Simulation summary

crystal, symmetry, case, functional, remark, result
interstitial Y in amorphous Ni55W45, -, "relaxed from the largest voids, mean over sites", r2SCAN, this method missed its lab check; a learned potential made the glass; other atoms move most in some hops; single hops understate the barrier to diffusion, lowest single-hop migration barrier 2.31 eV
surface-hydroxylated α-Al2O3(0001) with bridge-bonded OH at an areal density of 15.3 nm⁻², -, "band of the O-H stretch of OH bonded to Hf (one mode per cell) at the reacting site after the step O-H* + O-Hf(OH)3* → (O)2Hf(OH)2* + H2O (earlier: HfCl4 binds at O-H and loses Cl as HCl, then H2O replaces the grafted group's Cl with OH, releasing HCl (three times)), 1.4 nm² cell", rev-vdW-DF2, the product may have lower forms, mean bond distance of the stretching bonds 0.969 Å
hydrolytic cleavage of the tantalum–oxygen bond of the Ta2O5 model compound TaO(OH)2-OTaO(OH)2 by H3O⁺ in aqueous acid, -, "2 further explicit waters, etchant at 1 mol/L, hydrolysis", PBE0-D3(BJ)/SMD//B3LYP-D4, "this method missed its lab check; rough, as its top isn't a saddle; the metal has fewer neighbors than in many solids, so may react far more easily than its film; the metal may hold too few waters; ωB97M-V's barriers on metals are below measured ones; forms with a further bridge, which can be much lower, were left out", "overall free-energy barrier ΔG‡ (25 °C, largest climb from the reactants or any earlier minimum) 48.4 kJ/mol; common logarithm of the transition-state theory (TST) rate per bond per second in 1 molar etchant at 25 °C 4.3"
near-interfacial H_i defect in the a-Al2O3/single-layer MoS2 heterostructure, -, "0.4 Å into the monolayer MoS2 from interface 1, bonded to 1 O at charge +1, bonded to 1 S at charge -1, Fermi level at the VBM of monolayer MoS2, against H2 molecules", r²SCAN+rVV10, one site in one model; includes a wider rearrangement of the stack; not checked against measurements, ΔH_f (q = 0) 1.46 eV
Re, "P6_3/mmc, no. 194", "in tension along [0001], other stresses relaxed", r2SCAN, "in r2SCAN the structure is unstable, or nearly so, even before it's strained", deformation energy ΔE at 1% strain in tension 2.7 meV atom⁻¹; deformation energy ΔE at 2.5% strain in tension 16.5 meV atom⁻¹; deformation energy ΔE at 5% strain in tension 64.0 meV atom⁻¹; deformation energy ΔE at 7.5% strain in tension 136.6 meV atom⁻¹; deformation energy ΔE at 10% strain in tension 229.2 meV atom⁻¹; deformation energy ΔE at 12.5% strain in tension 334.2 meV atom⁻¹
amorphous In-Ga-Zn oxide (In:Ga:Zn = 2:1:2), -, "Zn atom (bonded to 4 O; 2.32 Å from the defect) at an O vacancy (charge 0; the missing O was bonded to 1 In and 3 Zn; nearest metals Zn at 1.5 Å, In at 1.9 Å, Zn at 2.3 Å, Zn at 2.5 Å and Zn at 3.7 Å)", r2SCAN, such values missed their lab check; a learned potential made the glass, QCC C_Q for Zn-67 -21.5 MHz; quadrupolar asymmetry parameter η_Q 0.72
bare zinc-blende ZnS(110), -, "etch step (*F)(*S)(*SH)ZnF → the surface without it + ZnF2(g) (ZnF2 leaving; once the site has reacted with 2 HF), 1.22 nm² cell", ωB97M-V//r²SCAN+rVV10, not checked against measurements; no saddle was found, activation energy barrier 1.55 eV
BiSbTe3, "P2/m, no. 10", "interstitial Si (Si_i), an ordered alloy, in the growth that favours it most, with chemical potentials relative to the elements of -0.1 eV for Si", r²SCAN+rVV10 with HSE06 band edges + a hydrogenic model with r²SCAN's band mass, an unsure finite-size correction; a lower state may be missing; not checked against measurements, formation energy E_f of the defect with charge 0 for a Fermi level at the top of the valence band 2.41 eV
Ni, "Fm-3m, no. 225", "in tension along [100], other stresses relaxed", PBEsol, -, total magnetisation of a 1-atom cell strained 0% in tension 0.62 μB; total magnetisation of a 1-atom cell strained 1% in tension 0.62 μB; total magnetisation of a 1-atom cell strained 2.5% in tension 0.62 μB; total magnetisation of a 1-atom cell strained 5% in tension 0.63 μB; total magnetisation of a 1-atom cell strained 7.5% in tension 0.63 μB; total magnetisation of a 1-atom cell strained 10% in tension 0.63 μB
the gas-phase ligand exchange Ti(N(CH3)2)3Cp + AlH3 → TiH(N(CH3)2)3 + AlH2Cp, -, -, ωB97M-V//ωB97X-D3(BJ), not checked against measurements, enthalpy of the singlet transition state for step 1 of 2 relative to the separated reactants at 298 K 10.4 kJ/mol
isolated slab with 6 metal-atom layers built from bulk P42/nmc ZrO2 in the (101) orientation, -, "indexed on a 3.6 × 3.6 × 5.2 Å cell, bare, doped with 1 Ce for Zr per 45 Å² cell, dopants in the outermost cation layer", r²SCAN+rVV10, this method missed its lab check, "Ce dopant segregation energy referenced to the mid-film position, negative for favorable segregation -1.003 eV per Ce"
La substituting for Hf at the (-111) twin boundary in monoclinic HfO2, -, "substituting for Hf 1.0 Å from the boundary plane, charge -1, one solute atom per 1.32 nm²", r2SCAN, not checked against measurements; no finite-size charge correction; the two grains differ in potential, "segregation energy E_seg (zero: solute substituting in bulk HfO2, negative: bound) -1.26 eV"